{"formula": "tetragonal SrCaF4", "sg": "P4/nmm, no. 129", "xc": "PET-MAD-S 1.6 (machine-learned potential)", "frequency of the lowest Γ-point optical mode (negative values denote imaginary frequencies) [cm^-1]": 82.47}